CsKAgF6 [No. 8] was studied in r²SCAN (remark: the magnetic order is undecided), where its maximum local magnetic moment equals 0.37 μ_B, its magnetisation μ0M equals 0.00 T and its energy gain of the FM state over the most stable alternative spin configuration equals -1 meV per magnetic atom. cubic CsPbBr3 [Pm-3m] was studied in PBE, where its net magnetic moment μ equals 0.00 μ_B/atom. Within HSE06, K2TlI [No. 166] is found to have a ρ_calc of 3.77 g/cm³ and a signed distance to the hull of all other phases (positive above) of 224 meV per atom. Within r2SCAN+U, with Eu²⁺ and U = 5 eV, EuMg(SO4)2 [No. 147] is found to have a lowest empty 4f level in r2SCAN+U of 13.3 eV and a position of the highest occupied 4f level (r2SCAN+U) of 2.3 eV. Within r²SCAN, Sc2(CN2)3 [No. 12] is found to have a net magnetic moment μ of 0.00 μ_B/atom. VMn2Sb3 [No. 194] was studied in r²SCAN, where its bulk modulus K equals 68 GPa. MgCr2O4 [Fd-3m] was studied in r2SCAN+U, where its rigidity modulus equals 76.7 GPa and its E-modulus equals 202 GPa. Within r2SCAN+U, Li2SnO3 [No. 12] is found to have a formation energy of -2.13 eV per atom.